crystal  space group  method  result
tetragonal Al4MnZnSe8  P-4  r2SCAN+rVV10 shifted to the HSE06 gap  refractive index extrapolated to infinite wavelength 2.35; electronic part of the relative permittivity (ε_el) 5.54; n at 589 nm 2.46; long-wavelength Δn 0.007; birefringence at a wavelength of 589 nm 0.007; Abbe value 17
monoclinic Ti2PbO6  C2/m  r2SCAN shifted to the HSE06 gap  refractive index extrapolated to infinite wavelength 2.39; electronic part of the relative permittivity (ε_el) 5.72; n at 589 nm 2.56; long-wavelength Δn 0.135; birefringence at a wavelength of 589 nm 0.167; photon energy at which the direct absorption coefficient reaches 1 μm⁻¹ 2.68 eV
monoclinic Y(SO4)(OH) (yttrium hydroxysulfate)  P21/c  r2SCAN shifted to the HSE06 gap  refractive index extrapolated to infinite wavelength 1.69; electronic part of the relative permittivity (ε_el) 2.87; n at 589 nm 1.71; long-wavelength Δn 0.013; birefringence at a wavelength of 589 nm 0.014; Abbe value 72
hexagonal AgY3SiS7  P63  r2SCAN shifted to the HSE06 gap  refractive index extrapolated to infinite wavelength 2.57; electronic part of the relative permittivity (ε_el) 6.62; n at 589 nm 2.72; long-wavelength Δn 0.037; birefringence at a wavelength of 589 nm 0.051; Abbe value 14
monoclinic SiTe2 (silicon ditelluride)  P21/c  r2SCAN+rVV10 shifted to the HSE06 gap  refractive index extrapolated to infinite wavelength 2.96; electronic part of the relative permittivity (ε_el) 8.77; n at 589 nm 3.58; long-wavelength Δn 0.120; birefringence at a wavelength of 589 nm 0.123; photon energy at which the direct absorption coefficient reaches 1 μm⁻¹ 1.85 eV
orthorhombic FeBa2S3  Pnma  r2SCAN+rVV10 shifted to the HSE06 gap  refractive index extrapolated to infinite wavelength 2.25; electronic part of the relative permittivity (ε_el) 5.06; n at 589 nm 2.41; long-wavelength Δn 0.052; birefringence at a wavelength of 589 nm 0.126; photon energy at which the direct absorption coefficient reaches 1 μm⁻¹ 2.47 eV
monoclinic KAuN4O12  P21/c  r2SCAN shifted to the HSE06 gap  refractive index extrapolated to infinite wavelength 1.73; electronic part of the relative permittivity (ε_el) 2.99; n at 589 nm 1.79; long-wavelength Δn 0.131; birefringence at a wavelength of 589 nm 0.158; Abbe value 17
trigonal AcIF2  P-3m1  r2SCAN shifted to the HSE06 gap+SOC  refractive index extrapolated to infinite wavelength 1.89; electronic part of the relative permittivity (ε_el) 3.56; n at 589 nm 1.93; long-wavelength Δn 0.017; birefringence at a wavelength of 589 nm 0.016; Abbe value 31
orthorhombic CdLiRb2Br5  Cmc21  r2SCAN+rVV10 shifted to the HSE06 gap  refractive index extrapolated to infinite wavelength 1.76; electronic part of the relative permittivity (ε_el) 3.10; n at 589 nm 1.80; long-wavelength Δn 0.029; birefringence at a wavelength of 589 nm 0.032; Abbe value 31
tetragonal Cu2LuTbO2Se2  P4mm  r2SCAN shifted to the HSE06 gap  refractive index extrapolated to infinite wavelength 2.61; electronic part of the relative permittivity (ε_el) 6.81; n at 589 nm 2.81; long-wavelength Δn 0.082; birefringence at a wavelength of 589 nm 0.153; photon energy at which the direct absorption coefficient reaches 1 μm⁻¹ 2.33 eV
rhombohedral Al2C3N6  R-3c  r2SCAN shifted to the HSE06 gap  refractive index extrapolated to infinite wavelength 1.96; electronic part of the relative permittivity (ε_el) 3.85; n at 589 nm 2.01; long-wavelength Δn 0.737; birefringence at a wavelength of 589 nm 0.796; Abbe value 31
monoclinic CuV2P4O14  P21/c  r2SCAN+U shifted to the HSE06 gap  refractive index extrapolated to infinite wavelength 1.72; electronic part of the relative permittivity (ε_el) 2.94; n at 589 nm 1.81; long-wavelength Δn 0.045; birefringence at a wavelength of 589 nm 0.145; photon energy at which the direct absorption coefficient reaches 1 μm⁻¹ 2.58 eV